Simulation summary

Calculations on tetrakis(dimethylamido)hafnium adsorbed on a full inhibitor layer of C6H6 (bound by C6H6 → C6H5* + ½ H2; 2.7 per nm²), less one molecule per cell, on bare tungsten(110) (A = 1.48 nm² per cell) with transition-state theory on r2SCAN+rVV10 (remark: not checked against measurements; with estimated vibrations) yield an E_a(molecular desorption, 250 °C) in the Arrhenius rate law of 1.39 eV, a log10 A (s⁻¹), molecular desorption, 250 °C of 23.7, a decadic logarithm of the molecular desorption rate constant in s⁻¹ at 150 °C of 7.0, a decadic logarithm of the molecular desorption rate constant in s⁻¹ at 250 °C of 10.2 and a decadic logarithm of the molecular desorption rate constant in s⁻¹ at 350 °C of 12.4.